a collision-limit estimate on ωB97M(2)//PBE0-D3(BJ) with Lindemann falloff gives the gas-phase reaction CF2CCHC(CF2)OH → CF2CCC(CF2)OH + H (remark: not checked against measurements) a log10 of the upper limit to the rate constant in s⁻¹ at 300 °C in 100 Pa of N₂ of -17.0.

a collision-limit estimate on CCSD(T)//PBE0-D3(BJ) with Lindemann falloff gives the gas-phase reaction Al(N(CH3)2)F2 → Al(N(CH3)2)F + F (remark: not checked against measurements) a log10 of the upper limit to the rate constant in s⁻¹ at 300 °C in 100 Pa of N₂ of -42.3.

a collision-limit estimate on ωB97M-V//PBE0-D3(BJ) with Lindemann falloff predicts that the gas-phase reaction CH2CHI → CH2CH + I (remark: not checked against measurements) has a log10 of the upper limit to the rate constant in s⁻¹ at 300 °C in 100 Pa of N₂ of -9.7.

a collision-limit estimate on PBE0-D3(BJ) with Lindemann falloff gives the gas-phase reaction TaCl3 → TaCl2 + Cl (remark: not checked against measurements; a ground state's spin is unsure; the products need a change of spin) a log10 of the upper limit to the rate constant in s⁻¹ at 300 °C in 100 Pa of N₂ of -27.2.

a collision-limit estimate on ωB97M(2)//PBE0-D3(BJ) with Lindemann falloff gives the gas-phase reaction Al(CH3O)(CH3)2 → Al(CH3)2 + CH3O (remark: not checked against measurements) a log10 of the upper limit to the rate constant in s⁻¹ at 300 °C in 100 Pa of N₂ of -26.5.

a collision-limit estimate on ωB97M(2)//PBE0-D3(BJ) with Lindemann falloff gives the gas-phase reaction MoHCp(CO)3 → MoCp(CO)3 + H (remark: not checked against measurements) a log10 of the upper limit to the rate constant in s⁻¹ at 300 °C in 100 Pa of N₂ of -9.9.

a collision-limit estimate on PBE0-D3(BJ) with Lindemann falloff gives the gas-phase reaction POF3 → PF2O + F (remark: not checked against measurements) a log10 of the upper limit to the rate constant in s⁻¹ at 300 °C in 100 Pa of N₂ of -35.1.

a collision-limit estimate on ωB97M(2)//PBE0-D3(BJ) with Lindemann falloff predicts that the gas-phase reaction Ru(CH3)Cp(CO)2 → Ru(CH3)(CO)2 + Cp (remark: not checked against measurements; far from the other functionals) has a log10 of the upper limit to the rate constant in s⁻¹ at 300 °C in 100 Pa of N₂ of -21.1.

a collision-limit estimate on ωB97M(2)//PBE0-D3(BJ) with Lindemann falloff predicts that the gas-phase reaction Al(CH3CH2CH2CH2)(CH3)2 → Al(CH3)2 + CH3CH2CH2CH2 (remark: not checked against measurements) has a log10 of the upper limit to the rate constant in s⁻¹ at 300 °C in 100 Pa of N₂ of -10.5.

a collision-limit estimate on PBE0-D3(BJ) with Lindemann falloff predicts that the gas-phase reaction CH3CH(CH3)CH3 → CH3C(CH3)CH3 + H (remark: not checked against measurements) has a log10 of the upper limit to the rate constant in s⁻¹ at 300 °C in 100 Pa of N₂ of -17.1.

a collision-limit estimate on PBE0-D3(BJ) with Lindemann falloff predicts that the gas-phase reaction WO2Br → WO2 + Br (remark: not checked against measurements) has a log10 of the upper limit to the rate constant in s⁻¹ at 300 °C in 100 Pa of N₂ of -24.1.

a collision-limit estimate on CCSD(T)//PBE0-D3(BJ) with Lindemann falloff predicts that the gas-phase reaction SiH2Br2 → SiHBr2 + H (remark: not checked against measurements) has a log10 of the upper limit to the rate constant in s⁻¹ at 300 °C in 100 Pa of N₂ of -19.4.